First-principles data

Fe2IrPd [P4/mmm]; PBE (remark: not the ground state); magnetization M 1.48 μB per atom
CoAg [R-3m], spins ferromagnetic; WC; magnetization M 0.87 μB per atom